Calculated properties

Q: What does transition-state theory on ωB97M-V//r²SCAN+rVV10 give for tricarbonyl(trimethylenemethane)ruthenium adsorbed on a full inhibitor layer of (dimethylamino)trimethylsilane (bound by SiMe3(NMe2) + H* → SiC3H9* + C2H7N; 0.7 per nm²) on methylated amorphous SiO2 (a model of SiOCH), with 2.8 Si-CH3 and 1.4 OH per nm² (1.45 nm² cell) (remark: not checked against measurements; one patch of a glass that a learned potential made; the slab may have a lower form; with estimated vibrations)?
A: The log10(k_des/s⁻¹) for molecular desorption at 150 °C is 12.0.